First-principles data

| Crystal | Symmetry | Method | Tellurium 5s band centre (filled states only, valence band top at zero) [eV] | Number of electrons in occupied 5p states per Te atom | Tellurium 5p band centre (filled states only, valence band top at zero) [eV] |
|---|---|---|---|---|---|
| BaMgSnTe3 | P21/m | r²SCAN+rVV10 | -10.68 | 5.0 | -2.13 |